Simulation summary

r²SCAN run on intermetallic La4MgAgZn2 (R-3m, #166) finished: n(Zn 3d) per atom summed over filled states = 9.9, band center ε_3d − E_F of occupied Zn states = -7.07 eV
r²SCAN run on intermetallic BaAu2ZnGa (I-4m2, #119) finished: n(Ga 4s) per atom summed over filled states = 1.6, band center ε_4s − E_F of occupied Ga states = -6.11 eV, n(Ga 4p) per atom summed over filled states = 2.7, band center ε_4p − E_F of occupied Ga states = -2.94 eV
r²SCAN+rVV10 run on Sb2Te2Se (Pnma, #62) finished: n(Sb 5s) per atom summed over filled states = 1.9, centre of gravity of the occupied Sb 5s states with respect to the top of the valence band = -8.93 eV, n(Sb 5p) per atom summed over filled states = 2.7, n(Te 5s) per atom summed over filled states = 1.9, centre of gravity of the occupied Te 5s states with respect to the top of the valence band = -10.96 eV, n(Te 5p) per atom summed over filled states = 4.3
r²SCAN run on Cs3KAs2O5 (Cm) finished: n(As 4p) per atom summed over filled states = 1.9, centre of gravity of the occupied As 4p states with respect to the top of the valence band = -3.60 eV, n(O 2p) per atom summed over filled states = 5.1, centre of gravity of the occupied O 2p states with respect to the top of the valence band = -2.40 eV